Calculated properties

| Formula | Space group | Case | Theory | Remark | Isotropic ¹⁷⁷Hf hyperfine coupling a [MHz] | Axial ¹⁷⁷Hf hyperfine coupling b (A∥ = a + 2b) [MHz] |
|---|---|---|---|---|---|---|
| o-hafnium oxide | Pca2_1 | Ti_Hf–Zr_Hf complex, charge +1, spin 1/2, about C1 symmetry, nucleus: Hf with 7 O at 2.03 to 2.26 Å, 2.26 Å from the atom with the most spin | DD-PBE0 on HSE06 geometries | hardly checked against measurements for such a metal; a lower, rearranged state exists; the electron may be partly the host's own; the isotropic part lacks core polarization | -8.99 | 0.31 |
| β-Ga2O3 | C2/m | Hf on Ga's site next to Li on Ga's site, charge +1, spin 1, on the Ga site with 4 O at a mean 1.84 Å and the Ga site with 6 O at a mean 2.00 Å, about C1 symmetry, nucleus: Hf with 6 O at 2.02 to 2.15 Å, part of the defect, 4.85 Å from the atom with the most spin | PBEsol on HSE06 geometries | the isotropic part lacks core polarization | -0.22 | 0.04 |
| HfZrO4 (HZO) | Pc | Al_Zr–Ti_Hf complex, polar orthorhombic phase, Hf and Zr in alternate (001) planes, charge -2, spin 1/2, about C1 symmetry, nucleus: Hf with 7 O at 2.02 to 2.31 Å, 3.78 Å from the atom with the most spin | DD-PBE0 on HSE06 geometries | hardly checked against measurements for such a metal; the isotropic part lacks core polarization | 2.83 | 0.27 |
| HfSiO4 (hafnium silicate) | I4_1/amd | La_Hf–Si_Hf complex, charge -2, spin 1/2, about C1 symmetry, nucleus: Hf with 8 O at 2.00 to 2.36 Å, 3.94 Å from the atom with the most spin | DD-PBE0 on HSE06 geometries | the isotropic part lacks core polarization | -1.55 | -0.08 |